Simulation summary

Q: What does r²SCAN give for a freestanding 0.78-nm-thick (001)-oriented thin film of molybdenum disilicide in I4/mmm (6 atomic layers, both faces Si-terminated and cut 1.29 Å above the next Mo layer, with 9.7 F atoms/nm² adsorbed in an ordered layer on the top face)?
A: The density of states at the Fermi energy per conductor atom is 0.378 states/(eV atom).